Computed values

Calculations on Sr5Cu2O8 (I4/mmm) with r2SCAN+U yield a bulk modulus of 106 GPa. With r2SCAN, we obtain for MnCoGa (I4mm, No. 107) a volume of 12.8 Å³ per atom. Calculations on Mg$_{2}$CdTe$_{3}$ (Imm2, No. 44) (temperature: 300) with Boltzmann equation in r2SCAN+rVV10 yield a mean lattice thermal conductivity at 300 K by the Boltzmann equation in r2SCAN of 5.42 W/(m K), a lattice thermal conductivity in its worst direction at 300 K by the Boltzmann equation in r2SCAN of 4.90 W/(m K), a ratio of the best direction's lattice thermal conductivity to the worst's at 300 K by the Boltzmann equation in r2SCAN of 1.27, a mean width of the phonons, as a share of their frequency, at 300 K by the Boltzmann equation in r2SCAN of 1.21 % and a share of the lattice thermal conductivity that is tunnelling between modes at 300 K by the Boltzmann equation in r2SCAN of 1.02 %. Calculations on GeTeO$_{5}$ (P2$_{1}$, No. 4) with r2SCAN yield a lattice thermal conductivity in its best direction at 300 K by the Boltzmann equation in r2SCAN of 6.69 W/(m K). Calculations on ScInN$_{2}$ (Pmc2$_{1}$, No. 26) with G0W0@r2SCAN, before the exciton yield a computed band gap by G0W0, before the exciton of 2.78 eV. Calculations on Sc$_{2}$BiSe (P$\bar{6}$m2, No. 187) with r2SCAN+rVV10 yield a ratio of the second-greatest to the greatest of the three principal plasma energies of 1, a share of sunlight that a flat surface absorbs of 61 %, a transmittance of daylight through a film 10 nm thick of 44 %, a plasmonic quality −ε1/ε2 at 633 nm of 0.00, a reflectance at 633 nm of 36 % and a contrast of the reflectance between polarisations at 633 nm of 1 points. With r2SCAN, we obtain for ZrCuSn (Pnma, No. 62) a spin polarisation of the current, negative for the minority spin of 0.00 %, a lowest plasma frequency of any direction of 2.55 eV, a highest plasma frequency of any direction of 3.98 eV, a resistivity times mean free path of 22.4 10⁻¹⁶ Ω m², a resistivity times mean free path, along the best axis of 15.2 10⁻¹⁶ Ω m² and a resistivity times mean free path, along the worst axis of 29.4 10⁻¹⁶ Ω m². With r2SCAN, we obtain for TlCoF$_{5}$ (C2/c, No. 15) a largest atomic moment of 2.58 μB, a magnetisation of 0.00 T and a lead of parallel spins over the best other order of -18 meV per magnetic atom.